Simulation summary

According to PBE0-D3(BJ)/SMD//B3LYP-D4, the rupture of the Si–Si bond in SiH2F-SiH3 (a cluster representing silicon) by hydrolysis in aqueous medium with NH3 as promoter (3 further explicit waters, etchant at 1 mol/L, associative path) (remark: this method missed its lab check) has a Gibbs energy of the reactant complex relative to the separated reactants (25 °C) of 26.8 kJ/mol, a Gibbs energy of the first transition state relative to the separated reactants (Si-O forms and 2 H transfers, 25 °C) of 32.6 kJ/mol, a Gibbs energy of the first intermediate relative to the separated reactants (adduct, 25 °C) of 13.3 kJ/mol, a Gibbs energy of the second transition state relative to the separated reactants (Si-Si breaks, 25 °C) of 40.4 kJ/mol, a Gibbs energy of the second intermediate relative to the separated reactants (with the bond broken and a new group on the center, 25 °C) of 27.9 kJ/mol and a Gibbs energy of the product complex relative to the separated reactants (25 °C) of -83.6 kJ/mol.

According to RPBE on rescaled r2SCAN geometries, diffusion of interstitial P in RhSi (space group #62) (at rest P takes a site of Si and pushes that atom out) (remark: not checked against measurements; the lowest interstitial has a host atom off its site, which may take a high barrier to reach; in the undisturbed crystal it would dissolve less, bind to vacancies more strongly and perhaps move faster; one hop wasn't confirmed by a DFT saddle, so a barrier may be higher; reaching this path from the most stable site may cost more) has a migration barrier for diffusion in three dimensions (without zero-point energy) of 1.12 eV and a migration barrier for diffusion in three dimensions (with zero-point energy from r2SCAN) of 1.11 eV.